DFT results

r²SCAN run on N on O's site in amorphous In-Ga-Zn oxide (In:Ga:Zn = 10:1:1), at an O site originally bonded to Ga at 1.87 Å, In at 2.19 Å, In at 2.31 Å (remark: a learned potential made the glass; not checked against measurements, and a related check on crystals missed; the RPA puts such levels lower in energy; one site in one model; in a larger cell the conduction band may take its electrons) finished: (+1/-1) defect level below the bottom of the conduction band = 0.32 eV
ωB97M-V/SMD//B3LYP-D4 run on aqueous-phase silicon–nitrogen bond hydrolysis assisted by H₂SO₄ in silicon nitride modeled as the Si(NH₂)₂(OH)-NHSiH₃ cluster, with 3 extra water molecules treated explicitly, 1 mol L⁻¹ preassembled etchant, via an associative pathway (remark: this method missed its lab check; probably overstates the barrier, as another protonated group would leave first; ωB97M-V's Si-N barriers are far below those from measured etch rates) finished: overall free-energy barrier ΔG‡ (25 °C, largest climb from the reactants or any earlier minimum) = 42.1 kJ/mol, lg(k/s⁻¹) per bond from Eyring theory at 25 °C and c(preassociated etchant) = 1 mol/L = 5.4
rev-vdW-DF2//r2SCAN+rVV10 run on amorphous Al₂O₃ with 7.2 OH per 100 Å² of surface, reaction OctPO3H2 → C8H18O3P* + H* (by O-H scission; OctPO3H2 = octylphosphonic acid), 2.22 nm² surface unit cell (remark: r2SCAN+rVV10 missed its lab check on barriers; one patch of a glass that a learned potential made; other bonds change too; the slab has a lower form) finished: ΔE‡ relative to the separated reactants = -1.97 eV
PBEsol + dilute-defect thermodynamics run on CaSi (space group #63), Si_{Ca} (remark: not checked against measurements) finished: E_f^eff (300 °C, stoichiometric) = 1.94 eV, apparent defect formation energy at 300 °C, 0.2 at.% excess Ca = 5.09 eV, apparent defect formation energy at 300 °C, 0.2 at.% excess Si = 0.00 eV
ωB97X-D3(BJ) run on gaseous SiHCl3⁺, doublet, cation of: trichlorosilane (TCS) finished: d(Si–H) = 1.458 Å, shortest central atom–ligand distance d(Si–Cl) = 1.962 Å, center-to-ligand d_max(Si–Cl) = 2.088 Å, Cl-Si-Cl bond angle (min.) = 78 degrees, largest ∠Cl–Si–Cl = 114 degrees, smallest angle subtended at silicon by its chlorine and hydrogen neighbours = 112 degrees
PBEsol at r2SCAN's lattice run on c-Si, Fᵢ–N_{Si} center, charge 0, C1 but nearly Cs symmetry, local vibrational mode: the 3rd highest of 3 finished: ω_harm (64-site cell, 1 k-point) = 662 1/cm
ωB97M-V//ωB97X-D3(BJ) run on fragmentation of an isolated Bi(SH)₂ molecule into Bi(SH)⁻ and SH upon electron attachment (remark: not checked against measurements) finished: thermochemical threshold at 0 K = 0.52 eV
r2SCAN+rVV10//rev-vdW-DF2 run on reaction of adsorbed Mo(NH₃)Br₃ to form adsorbed Mo(HBr)(NH₂)Br₂ at the molybdenum/nitrogen-terminated (001) face of beta-phase Mo₂N (remark: this method puts whole depositions too far uphill; may include the slab's own magnetism) finished: ΔE_rxn (species adsorbed separately) = 1.60 eV
HSE06 + Boltzmann transport with a constant mean free path run on Mo3S4 (space group R-3), r2SCAN structure (remark: the same calculation in r2SCAN missed its lab check; the mean Hall coefficient's sign depends on the scattering that is assumed) finished: initial slope dρ_H/dB of the ordinary Hall resistivity for B ∥ a at 295 K (negative if electron-like) = -7.52 ×10⁻¹⁰ m³/C, weak-field ordinary Hall constant at 295 K for a c-axis field (positive if hole-like) = -8.08 ×10⁻¹⁰ m³/C, direction-averaged ordinary low-field Hall coefficient RH at 295 K (negative for electrons) = -7.71 ×10⁻¹⁰ m³/C
HISS run on O vacancy with added 2 H near the interface of amorphous HfO2 on monolayer WSe2, z = 2.0 Å into amorphous HfO₂, with z = 0 at interface 1 (remark: one site in one model; the same calculation in HSE06 missed its lab check) finished: (+2/0) charge transition level above the VBM of monolayer WSe₂ = 1.21 eV
rev-vdW-DF2 run on a parallel bilayer of MoSe2 in AbA BcB stacking, under a vertical pressure of 2 GPa, sites lettered from the bottom, anions in capitals (remark: not checked against measurements) finished: valence-band maximum (VBM) vs. vacuum above the slab = -5.220 eV, E_CBM − E_vac (top side) = -4.218 eV
r2SCAN+rVV10 run on (CH3)3SiCl adsorbed on the clean GaAs(110) surface, molecular adsorption, coverage 0.74 nm⁻² (remark: this method missed its lab check) finished: adsorbate binding energy Eb (more negative = stronger binding) = -0.61 eV
r2SCAN+rVV10 on rescaled rev-vdW-DF2 geometries run on nitrogen ingress at the (111) face of rhodium, N coverage 10.6 nm⁻² (6 per cell), least strongly bound atom, lowest-energy subsurface site at depth ≤ 2.15 Å → lowest-energy site at depth 2.15–4.3 Å, others stay on the surface (remark: not checked against measurements; the slab may have a lower magnetic state) finished: overall activation energy (no ZPE) = 1.57 eV
HSE06 run on ScAl₇N₈ (space group #8), Mg_{Al}, ordered alloy, Wyckoff position 2a, coordinated by 4 N at an average distance of 1.91 Å finished: nearest-neighbour Mg–N distance, charge state 0 = 2.01 Å, magnesium displacement from the lattice site in the 0 charge state = 0.13 Å
ωB97M-V//ωB97X-D3(BJ) run on the product complex of the gas-phase protolysis Ti(N(CH3)2)4 + HCOOH → Ti(N(CH3)2)3(HCOO) + HN(CH3)2, singlet (remark: not checked against measurements) finished: ΔH_298 with respect to the isolated reactants = -136.2 kJ/mol
r2SCAN-D4/SMD//B3LYP-D4 run on the aqueous cleavage of the Ge-H bond of Ge(SiH3)2F-H (a cluster model of SiGe) by OH⁻, 3 further explicit waters, etchant at 1 mol/L, associative path (remark: this method missed its lab check; ωB97M-V's barriers for Ge and SiGe are far above those from measured etch rates) finished: overall free-energy barrier ΔG‡ (25 °C, largest climb from the reactants or any earlier minimum) = 80.9 kJ/mol, log10 of the pseudo-first-order Eyring rate constant per bond in s⁻¹ at 25 °C and 1 mol/L etchant = -1.4